| Compound | Symmetry | Functional | Wavelength (dip in reflectance) [nm] | Reflectance (dip in reflectance) [%] |
|---|---|---|---|---|
| trigonal intermetallic Mg₃Ni₄Sn₂ | P3̄m1, No. 164 | DFT-r2SCAN | 670 | 42 |